First-principles data

## HfTa2N3 (space group P2/m)
PET-OMat-S (machine-learned potential) results
ΔEf: -1.21 eV atom⁻¹